DFT results

r²SCAN+rVV10 predicts that the etch step (*Si)SiBr3 + HCl(g) → *SiH + SiBr3Cl(g) (HCl breaking the last Si-Si back bond) on Si(111), with one H on each top Si atom (1.15 nm² cell) (remark: its k-points omit Γ, so the gap may be too wide) has an E_HOMO − E_vac of the slab before reaction of -5.34 eV, a vacuum-referenced lowest unoccupied eigenvalue of the slab prior to the step of -3.91 eV and a slab HOMO energy vs. vacuum after reaction, with any gas-phase product removed of -5.05 eV.
r²SCAN+rVV10 gives the etch step (*O)3Si(CF3) + HF(g) → (*O)2SiF(CF3) + *OH (HF breaking the Si-O back bond) on hydroxylated α-cristobalite SiO2(101) (4.9 OH/nm², single silanols) (1.63 nm² supercell) an E_HOMO − E_vac of the slab before reaction of -8.40 eV, a vacuum-referenced lowest unoccupied eigenvalue of the slab prior to the step of -1.66 eV and a Δμz per cell (TS − initial surface, z pointing out of the surface) of -0.06 e Å.